Simulation summary

At the r2SCAN with spin–orbit coupling level, mobile holes (h⁺) in ordered AgGa0.5Al0.5S2 in I-4 shows a Seebeck coefficient α for a doping density of 1e+18/cm³ at 600 K of 782 μV K⁻¹, a Seebeck coefficient α for a doping density of 1e+19/cm³ at 600 K of 584 μV K⁻¹, a Seebeck coefficient α for a doping density of 1e+20/cm³ at 600 K of 387 μV K⁻¹ and a Seebeck coefficient α for a doping density of 1e+21/cm³ at 600 K of 192 μV K⁻¹.
At the r2SCAN+rVV10 level, AlHg2CuTe4 in Pmn2_1 (300 K) shows a third-order force as a percentage of the second-order force for classical thermal displacements of 24, a four-phonon share of heat-carrying phonon scattering in per cent of 27 and a tunnelling contribution as a percentage of thermal conductivity of 8.
At the r2SCAN level, Ca(OH)2 in C2/c shows a r.m.s. amplitude of vibration of calcium parallel to the a axis at 298 K of 0.098 Å, a √⟨u_b²⟩ of Ca at 298 K of 0.091 Å, an rms displacement of Ca along c at 298 K of 0.087 Å, a r.m.s. amplitude of vibration of oxygen parallel to the a axis at 298 K of 0.106 Å, a √⟨u_b²⟩ of O at 298 K of 0.103 Å and an rms displacement of O along c at 298 K of 0.106 Å.
According to r2SCAN, SrSi7P10 in P1 (remark: without LO-TO splitting) has a highest optical phonon frequency at Γ of 523 cm^-1.